DFT results

| compound | symmetry | system | method | remark | specific surface energy [J/m^2] |
|---|---|---|---|---|---|
| LaRu2P2 | I4/mmm | (101) surface, 7.5 Å film | r2SCAN+rVV10 | doubtful: it includes the strain energy of another functional's geometry | 1.82 |
| (110)-oriented ordered Mg0.5Cd0.25Zn0.25O surface | P4mm | 11.1 Å thick film | DFT (PBEsol) | doubtful: it includes the strain energy of another functional's geometry | 0.70 |
| (101)-oriented Cu1 O1 surface | P42/mmc | 7.7 Å thick film | WC | - | 0.96 |
| (100)-oriented Pb6 S5 Se1 surface | C2/m | 12.8 Å thick film | MACE-MPA-0 (machine-learned potential) | - | 0.23 |
| (010)-oriented ordered Co2Si0.5Ge0.5 surface | P21/m | 3.7 Å thick film | DFT (PBEsol) | - | 2.25 |
| (001)-oriented Al1 O4 P1 surface | P21 | 9.0 Å thick film | DFT (PBEsol) | doubtful: it includes the strain energy of another functional's geometry | 0.94 |
| (010)-oriented ordered RuP0.5As0.5 surface | Pmc21 | 12.9 Å thick film | DFT (PBEsol) | doubtful: it includes the strain energy of another functional's geometry | 2.32 |
| (010)-oriented As1 In3 P2 surface | Imm2 | 18.9 Å thick film | PW91 | doubtful: it includes the strain energy of another functional's geometry | 0.63 |
| α-Ga2O3 | R-3c | (0001) surface, 6.7 Å film | r2SCAN meta-GGA | - | 1.19 |
| (110)-oriented C1 N1 Zr2 surface | P4/mmm | 6.9 Å thick film | DFT (PBE) | doubtful: it includes the strain energy of another functional's geometry | 1.43 |
| (110)-oriented Co1 Cu1 Pt2 surface | Pmmm | 8.6 Å thick film | DFT (PBEsol) | - | 1.94 |
| YAlO3 | R-3c | (11-20) surface, 10.6 Å film | BLYP | doubtful: it includes the strain energy of another functional's geometry | 1.08 |